DFT results

We ran r2SCAN ΔSCF on Ga on Si's site next to interstitial H in diamond cubic Si (Fd-3m) (charge 0, atom: Si with 3 Si at 2.34 to 2.35 Å and 1 Ga at 2.35 Å, 2.4 Å from the defect) (remark: such values missed their lab check; one k-point can split like atoms by about 0.3 eV; the frozen core may make Si's shifts 10 to 20% too large) and found that its Si 2p core-level shift relative to the perfect crystal is -0.32 eV, its initial-state term of ΔE$_B$(Si 2p) (defective minus perfect crystal) is -0.30 eV and its final-state contribution to the Si 2p core-level shift relative to the perfect crystal is -0.02 eV.